Simulation summary

AM05 run on InV5BC (space group Imm2) (remark: doubtful: it includes the strain energy of another functional's geometry) finished: excess enthalpy over a mechanical mixture of Immm V5InC2 and Immm V5InB2 = -4.379 meV per atom